Calculated properties

[HSE06] Ag2Ga2S3Se (space group C2): ΔHf = -0.6 eV atom⁻¹
[PET-OMat-S (machine-learned potential)] TaNbCuNi (space group P4mm): ΔHf = 0.0 eV atom⁻¹